Calculated properties

Q: What does DFT-r2SCAN give for CaFI [P4/nmm] (remark: doubtful)?
A: The hole conductivity effective mass (directional harmonic mean) is 0.874 m_0.